| compound | symmetry | case | functional | density of states within about 0.4 eV of the Fermi level [states/eV per atom] |
|---|---|---|---|---|
| Ta4Nb5 intermetallic | #164 | Pb incorporated on the Ta sublattice (Pb_{Ta}) (next to 8 Nb), 1 out of 16 | HISS | 0.967 |
| Bi2Te3-type In2Te3 | #166 | Sb incorporated on the Te sublattice (Sb_{Te}) (6-fold site), 1 out of 21 | SG4 | 0.410 |
| PdZn8 intermetallic | #139 | neutral Zn vacancy (V_{Zn}) (next to 2 Pd and 10 Zn), periodic cell with 27 atoms | r2SCAN | 0.242 |
| tungsten molybdenum chromium nitride (W2Mo5CrN8) | #156 | P incorporated on the N sublattice (P_{N}) (site 2 of 8), 12.5% P doping | r2SCAN+rVV10 | 0.433 |